Computed values

Compound & Case & Theory & Remark & Harmonic tungsten–phosphorus stretch constant for the 4 closest phosphorus atoms [eV/Å²] \\
\hline
zinc-blende boron phosphide & W atom occupying a B lattice site, charge-neutral, 1 unpaired spin & r2SCAN & rough, as its electronic state depends on the k-points; the force constants are rough; sensitive to a small gap between the defect's levels & 19.6 \\